Computed values

- reaction AlH3(N(CH3)3)* → AlH2(N(CH3)3)* + H* on Al-terminated θ-CuAl2(001) precovered with 2.2 acac per nm², 1.83 nm² cell, acac: acetylacetonate: rev-vdW-DF2 (remark: this method missed its lab check on clean surfaces' barriers; the surface itself rearranges; the layer rearranges into a higher form than its reference, and a lower one may exist; the layer has a lower arrangement that the search missed; the barrier may be too high, as the path starts above the reactants' lowest state) barrier height from the adsorbed reactant to the transition state 1.25 eV
- amorphous InGaZnO4, In atom (bonded to 6 O; 3.77 Å from the defect) at an O vacancy holding one H (charge -1; as H on metal; the missing O was bonded to 1 In, 1 Ga and 1 Zn; nearest metals Ga at 1.4 Å, In at 1.7 Å, Zn at 2.2 Å, Zn at 3.3 Å and In at 3.5 Å): r²SCAN (remark: not checked against measurements; a learned potential made the glass; metals trap two of the electrons, and in HSE06 such forms are almost never as stable as charge +1; without the cell's charged background, about 0.2 eV higher per unit of positive charge; with the core hole its sign may differ) initial-state ΔBE(In 1s) vs. the In mean in the defect-free film 0.12 eV, ΔE_B(In 1s, initial state) with respect to the same site in the defect-free cell 0.21 eV
- MIM structure with a monoclinic ZrO2(010) dielectric, TiN(001) electrodes and 5.5 × 10¹⁴ cm⁻² of excess O, O atom (bonded to 2 Ti at 1.99 to 2.14 Å and 2 Zr at 2.17 to 2.23 Å; 1.8 Å into the monoclinic ZrO2(010) from the electrode's outer plane) in a stack: r2SCAN ΔSCF (remark: atoms' shifts narrowly missed their lab check; one small model of the interface; the oxide's binding energies are probably too high) O 1s core-level binding energy referenced to E_F and calibrated against one experimental peak 530.21 eV
- amorphous mixed oxide of indium, gallium and zinc in the atomic proportions 1:3:6, Zn atom (bonded to 5 O; 3.29 Å from the defect) at an O vacancy holding one H (charge +1; as H on metal; the missing O was bonded to 1 In, 1 Ga and 1 Zn; nearest metals Ga at 2.0 Å, Zn at 2.3 Å, In at 2.7 Å, Zn at 3.3 Å and Zn at 3.5 Å): HSE06 on r2SCAN geometries (remark: such values missed their lab check; a learned potential made the glass; includes a lasting rearrangement of the glass; the sign means little, as η is near 1) C_Q(⁶⁷Zn) 13.7 MHz
- beta-silicon nitride (P6_3/m), Fe(Si), charge +1, spin 5/2, about Cs symmetry, nucleus: N with 2 Si at 1.70 to 1.72 Å and 1 Fe at 1.84 Å, 1.84 Å from the atom with the most spin, mean of 2 alike: HSE06 (remark: a state with opposed spins is lower; not HSE06's ground state) p-orbital spin population in the atom's PAW sphere 0.074 electrons
- α-cristobalite SiO2(101) with 4.9 single silanols per nm², reaction O-Si(SiCl3)Cl2* + H2O → O-Si(SiCl3)Cl(OH)* + HCl (co-reactant's ligand exchange; following O-H* + Si2Cl6 → O-Si(SiCl3)Cl2* + HCl; the grafted Si is bonded to one O of the surface; SiCl3 = trichlorosilyl), 1.63 nm² cell: transition-state theory on RPBE//r2SCAN+rVV10 (remark: r2SCAN+rVV10 missed its lab check on barriers) log10 of the reaction rate per free site in s⁻¹ from the gas at 1 Torr and 100 °C -2.9, log10 of the reaction rate per free site in s⁻¹ from the gas at 1 Torr and 200 °C -1.9, log10 of the reaction rate per free site in s⁻¹ from the gas at 1 Torr and 300 °C -1.2, log10 of the reaction rate per free site in s⁻¹ from the gas at 1 Torr and 400 °C -0.7
- neutral Cd atom interacting with a neutral Pt atom in vacuum, classical trajectories on the repulsive branch of the lowest potential curve found, Pt impinging on stationary Cd, laboratory impact energy: scalar-relativistic r2SCAN (remark: not checked against measurements) nuclear contribution to the stopping cross section at 274 eV 704 eV Å², nuclear contribution to the stopping cross section at 821 eV 1390 eV Å², nuclear contribution to the stopping cross section at 2735 eV 2670 eV Å², nuclear contribution to the stopping cross section at 8206 eV 4540 eV Å²
- CHCCHCHCCHO adsorbed on W(110): RPBE//rev-vdW-DF2 (remark: the same calculation in rev-vdW-DF2 missed its lab check) ΔE_form with CH4, H2O and H2 gases as the energy reference 5.71 eV
- [1-210] symmetric tilt grain boundary with boundary plane (30-34) in hcp Re: r2SCAN + Landauer transport (remark: this method missed its lab check; may depend on the cell's size; may not be converged) area-normalized resistance 1.14 fΩ m², ⟨R⟩, average electron reflection probability 58.7 %, Landauer G/A 0.5167 ×10¹⁵ S/m²
- Mo(110) with 3.6 F per nm² on its terrace, etch step *MoF + *F → MoF2(g) (the Mo is an adatom, and takes F from the terrace), 1.12 nm² cell: RPBE//r2SCAN+rVV10 (remark: not checked against measurements; the open-shell product is less sure) ΔE to the separated products 4.14 eV, energy to desorb the gaseous product 3.84 eV, E_des (from the most stable adsorbed form found) 4.28 eV
- Mg-doped antipolar orthorhombic Pbca HfO2 with 3.12% Mg on the cation sites and 1.56% charge-compensating O vacancies on the O sites, epitaxially strained to the (001) plane of the polar phase at +3% biaxial strain, in its own lowest-energy orientation, single Hf31MgO63 SQS: r²SCAN (remark: not checked against measurements) calculated energy band gap (counting any defect levels) 4.62 eV
- amorphous In-Zn oxide (In:Zn = 1:1), metal with a share of the trapped electrons at an O vacancy (charge 0): r²SCAN (remark: such values missed their lab check; a learned potential made the glass; some sites may ionize in a larger cell; some sites aren't minima in HSE06; some sites include a lasting rearrangement of the glass) mean absolute ⁶⁷Zn NQCC (C_Q) across 8 sites where that atom is Zn 29.1 MHz, smallest absolute ⁶⁷Zn NQCC (C_Q) of 8 sites with Zn in that position 5.2 MHz, largest absolute ⁶⁷Zn quadrupole coupling constant C_Q among 8 sites occupied by Zn 55.0 MHz, 1σ spread in the magnitude of C_Q(⁶⁷Zn) across 8 Zn sites 16.8 MHz
- Hf(NH2)Br on the Hf/N-terminated (100) surface of HfN: RPBE//rev-vdW-DF2 (remark: the same calculation in rev-vdW-DF2 missed its lab check; the program warned about an electronic state) formation energy ΔE_f with respect to solid hafnium and gaseous HBr, NH3 and H2 -2.45 eV
- O vacancy near the amorphous HfO2/amorphous Al2O3 interface, 1.9 Å into the amorphous Al2O3 from interface 1, total charge +2, reaction: H in the O vacancy + H on a nearby anion → the vacancy + H2: HISS (remark: one path at one site in one model; not checked against measurements) E_a,fwd 0.59 eV, reverse reaction barrier 0.18 eV, energy of the final state relative to the initial state 0.42 eV
- amorphous Si2N2O with 1.7 NH2, 3.4 OH and 3.4 NH per nm², reaction O-H* + MoCl5 → O-MoCl4* + HCl, 1.18 nm² cell: r2SCAN+rVV10 (remark: not checked against measurements; its edge-sharing tetrahedra may be unusually reactive; one patch of a glass that a learned potential made; the slab has a lower form) energy change of reaction from isolated reactants to adsorbed products -0.83 eV, ΔE_r for non-interacting reactants going to non-interacting products -0.78 eV, ΔE_des (gaseous product) 0.05 eV
- gaseous HfF2(OH), name: difluoro(hydroxo)hafnium: ωB97M-V//ωB97X-D3(BJ) (remark: not checked against measurements) vertical IE 7.71 eV, adiabatic ionization energy 7.40 eV, EA_vert 0.87 eV, EA (adiabatic) 0.94 eV, anion vertical detachment energy 1.25 eV
- IrO2 (P42/mnm), Cu migration by the vacancy mechanism, on Ir's site, paired with a vacancy of Ir, rich limits set by the pure elements or spontaneous vacancies, ignoring other compounds: PBEsol on r2SCAN geometries (remark: the same calculation in r2SCAN missed its lab check; a structure wasn't relaxed in its final electronic state; diffusion in real samples may be far faster) activation energy for diffusion including vacancy formation in the iridium-rich limit 7.46 eV, activation energy for diffusion including vacancy formation in the oxygen-rich limit 4.81 eV
- diamond cubic Si (Fd-3m), Sb on Si's site, charge +1: GGA-PBEsol isotropic on-site force constant of Sb 12.1 eV/Å²
- SiO2 film on the Si(001) substrate in model 2, Si atom (bonded to 1 O at 1.65 Å and 3 Si at 2.31 to 2.38 Å; 1.7 Å from the defect's centre; 1.2 Å into the Si from the interface) at an O vacancy with added H (charge -1; 1.1 Å into the Si from the interface) in a stack: HSE06 ΔSCF (remark: atoms' shifts narrowly missed their lab check; one small model of the interface; the passivant doesn't stay bonded at the defect; the frozen core made Si's shifts 12% too large in test molecules) ΔE_B(Si 2p) referenced to the mean E_B inside the Si without the defect 0.46 eV
- gaseous MgFCl, name: chlorofluoromagnesium: ωB97M-V without VV10//ωB97X-D3(BJ) dipole moment 0.07 D
- gas-phase dissociative ionization e⁻ + Si(OEt) → Si⁺ + OEt + 2 e⁻: ωB97M-V//ωB97X-D3(BJ) (remark: not checked against measurements; a structure keeps a stray imaginary mode) thermodynamic threshold energy at 0 K 12.42 eV
- single Cl-for-O substitution in an amorphous oxide with cation composition In:Ga:Zn = 2:3:1, O position with first-shell Ga at 1.94, 2.06 Å and In at 2.23, 2.37 Å in the undefected host, E_F at the CB minimum, (1/2)Cl2 and (1/2)O2 as energy references: r²SCAN (remark: a learned potential made the glass; not checked against measurements; one site in one model; in a larger cell the conduction band may take its electrons; includes a lasting rearrangement of the glass) energy required to form the defect in charge state -1 2.46 eV
- gas-phase dissociation HfCl3(NHMe) → HfCl3 + NHMe: PBE0-D3(BJ)//ωB97X-D3(BJ) (remark: not checked against measurements) bond dissociation energy at 0 K 4.30 eV
- layered hexagonal (held flat) GaN with B on 6.25% of the cation sites, stress-free, one quasi-random Ga45B3N48 cell: r2SCAN+rVV10 (remark: not checked against measurements) relative energy (wurtzite phase = 0) 454.1 meV per formula unit